First-principles data

- I1 Na3 S1 in Pm3̄m: DFT (PBE) conduction-band effective mass 0.28 m₀
- ordered Ge₀.₅Si₃Sn₀.₅C₃ in R3m, uniaxial strain ε = -2% along [112̄0]: MACE-MPA-0 (machine-learned potential) mean atomic volume 12 Å³ per atom
- Nb1 O4 V1 in Cmmm, cell parameters taken from CrNbO₄: DFT (PBEsol) mean nearest-neighbour distance 1.962 Å, average V-site bond length (6 nearest neighbors) 1.962 Å
- LiPbGe in P63/mmc: MACE-MPA-0 (machine-learned potential) (remark: without LO-TO splitting) highest-frequency Γ mode without LO–TO splitting 247 cm-1
- Fe1 O6 Ru1 Sr2 in Fm3̄m: DFT (PBEsol) (remark: doubtful) Hill shear modulus 78.68 GPa, Young's modulus (Voigt–Reuss–Hill average) 195.1 GPa, single-crystal elastic constant C11 214.3 GPa, single-crystal elastic constant C12 80.16 GPa, single-crystal elastic constant C44 87.53 GPa, Poisson's ratio (Voigt–Reuss–Hill average) 0.240
- ordered Mg₀.₅Zn₀.₂₅Hg₀.₂₅S₀.₂₅Te₀.₇₅ in Pmm2, biaxially strained by -1% in the (001) plane: r2SCAN meta-GGA a-axis lattice constant 4.331 Å, unit-cell parameter b 8.848 Å, c-axis length 6.182 Å, density 5.114 g/cm³, mean nearest-neighbour distance 2.590 Å, minimum distance from Zn to its nearest neighbors 2.489 Å
- S1 Se1 Sn1 Zn1 in Pmc2₁: rVV10 E_f -0.5 eV atom⁻¹
- As1 Ga3 N1 P1 in P3m1: DFT (PBEsol) a-axis lattice constant 3.685 Å, c-axis length 9.128 Å, density 5.090 g/cm³, mean nearest-neighbour distance 2.179 Å, minimum distance from Ga to its nearest neighbors 1.952 Å, d_max from Ga to its first coordination shell 2.452 Å
- Al1 Mg1 in Imma: DFT (PBEsol) electronic DOS in a window of about ±0.4 eV centered on the Fermi energy 0.420 states/eV per atom, ΔE relative to the R3̄m configuration -16.90 meV per atom
- ZrCoP in F-43m: PET-OMat-S (machine-learned potential) E_f -1.0 eV atom⁻¹
- Ga2 Ge1 Se2 Te2 in I4̄m2: r2SCAN meta-GGA mean atomic volume 25 Å³ per atom
- Ba3 Ge1 S4 in Pm3̄m: DFT (PBEsol) (remark: without LO-TO splitting) highest-frequency Γ mode without LO–TO splitting 213 cm-1
- Mo₂GaC MAX phase in P6₃/mmc, biaxially strained by -1.2% in the (0001) plane: DFT (PBEsol) electronic DOS in a window of about ±0.2 eV centered on the Fermi energy 0.551 states/eV per atom, average in-plane stress (σ_xx + σ_yy)/2 (tensile > 0) -2.471 GPa
- NiInSn in F-43m: PET-OMat-S (machine-learned potential) lowest zone-center optical phonon frequency (negative if imaginary) 133.4 cm-1
- HfTaC2 in P4/mmm: DFT-LDA electronic DOS in a window of about ±0.2 eV centered on the Fermi energy 0.266 states/eV per atom
- O9 Te2 V2 in Fdd2, biaxially strained by -1.5% in the (001) plane: DFT (PBEsol) conduction-band effective mass 5.86 m₀